DFT results

According to PBEsol, the Mn-Pd-Bi compound MnPd5Bi in #123 (↑↑↓ spin order) has a mean distance to the closest neighbouring atom of 2.725 angstrom.